Computed values

r²SCAN run on ZnAg₂SiO₄ in Pc, #7 finished: r2SCAN high-frequency relative permittivity = 4.02
ensemble Monte Carlo (on r2SCAN's valleys corrected by HSE06) run on SnBeCu₂S₄ in I4̄2m, #121 finished: v_drift (electrons, F = 100 kV/cm) = 1.02 10⁷ cm/s
HSE06 run on Ag2HgSnTe4 in I-42m (remark: without spin-orbit coupling) finished: calculated band gap E_g = 0.27 eV
r2SCAN+U run on Fe₃Ba₂F₁₀ in P2₁/c, #14 finished: magnetic moment per atom = 0.00 Bohr magnetons per atom
r²SCAN run on Au₃NiSc₄(111) in P4/mmm, #123, no spin finished: surface energy σ = 1.30 J/m^2
r²SCAN run on Al₉Co₃Y₂(110) in Cmcm, #63, no spin finished: work function Φ = 4.32 eV
r²SCAN run on B1 YTe finished: E_form = -1.52 eV atom⁻¹
r2SCAN+rVV10 run on CuTaS3 in Pnma finished: a-axis lattice thermal conductivity at 300 K (r2SCAN, phonon BTE) = 4.36 W/(m K), κ_ph(300 K) parallel to b from the Peierls–Boltzmann equation at the r²SCAN level = 16.90 W/(m K), c-axis phonon thermal conductivity κ_ph at T = 300 K (Boltzmann transport equation, r²SCAN meta-GGA) = 4.57 W/(m K), phonon mean free path at which the normalized cumulative κ_L reaches 0.5 (BTE with r2SCAN, T = 300 K) = 115.5 nm, isotopically pure average lattice thermal conductivity at 300 K (r2SCAN, BTE) = 8.64 W/(m K), four-phonon (4ph) share of scattering among the phonons responsible for heat transport at 300 K from the Peierls–Boltzmann equation in r2SCAN = 5.0 %
r2SCAN+rVV10 run on La4Te3 in I-43d finished: principal plasma energy ratio ħω_p,mid/ħω_p,max = 1, solar absorption efficiency of a flat surface = 43 %, visible light transmittance of a film 10 nm thick = 65 %, Q_LSP (−ε′/ε″) at 633 nm = 1.24, reflectance (633 nm) = 68 %, absolute reflectance anisotropy between polarizations at 633 nm = 0 points
DD-r2SCANH with spin-orbit coupling run on Nb₄ZnLi₂O₁₂ in P1, #1 finished: calculated band gap E_g = 5.12 eV
r²SCAN run on CaRh4Ge2 in P42/mnm finished: G = 61 GPa, E-modulus = 163 GPa
r²SCAN run on A15 InNb₃(211) finished: surface energy σ = 1.92 J/m^2